{"formula": "single Co adatom on the Cu(100) surface whose outermost layer is one-quarter Zn", "xc": "RPBE", "remark": "the same calculation in r2SCAN+rVV10 missed its lab check on metal adatoms; the added element's arrangement is assumed", "adatom binding energy relative to the free atom (negative = bound) [eV]": -2.613}
{"formula": "isolated titanium adatom on the (110) surface of tantalum subjected to 1.5% tensile biaxial strain", "xc": "PBEsol", "remark": "the same calculation in r2SCAN+rVV10 missed its lab check on metal adatoms; functionals disagree on its spin", "adatom binding energy relative to the free atom (negative = bound) [eV]": -5.397}
{"formula": "silver adatom on aluminum (100)", "xc": "PBEsol", "remark": "the same calculation in r2SCAN+rVV10 missed its lab check on metal adatoms", "adatom binding energy relative to the free atom (negative = bound) [eV]": -3.027}
{"formula": "a single Ag adatom on bare GaAs(110)", "xc": "r2SCAN+rVV10", "remark": "this method missed its lab check on metal adatoms", "adatom binding energy relative to the free atom (negative = bound) [eV]": -1.871}
{"formula": "carbon adatom on rhodium (110)", "xc": "r2SCAN+rVV10", "remark": "not checked against measurements; the slab's magnetism may be an artefact", "adatom binding energy relative to the free atom (negative = bound) [eV]": -7.545}
{"formula": "titanium adatom on palladium (111)", "xc": "RPBE", "remark": "the same calculation in r2SCAN+rVV10 missed its lab check on metal adatoms; the program warned about an electronic state; the slab's magnetism may be an artefact", "adatom binding energy relative to the free atom (negative = bound) [eV]": -5.674}
{"formula": "Ir/Pt(111) (single adatom, 1.5% biaxial compression)", "xc": "PBEsol", "remark": "the same calculation in r2SCAN+rVV10 missed its lab check on metal adatoms", "adatom binding energy relative to the free atom (negative = bound) [eV]": -5.357}
{"formula": "bismuth adatom on gold (111)", "xc": "PBEsol", "remark": "the same calculation in r2SCAN+rVV10 missed its lab check on metal adatoms", "adatom binding energy relative to the free atom (negative = bound) [eV]": -3.346}
{"formula": "a single Re adatom on monolayer MoTe2", "xc": "rev-vdW-DF2", "remark": "the same calculation in r2SCAN+rVV10 missed its lab check on metal adatoms; the adatom is metastable, as it's lower once it enters or rearranges the surface", "adatom binding energy relative to the free atom (negative = bound) [eV]": -1.496}
{"formula": "a single Cl adatom on bare InP(110)", "xc": "PBEsol", "remark": "not checked against measurements", "adatom binding energy relative to the free atom (negative = bound) [eV]": -2.490}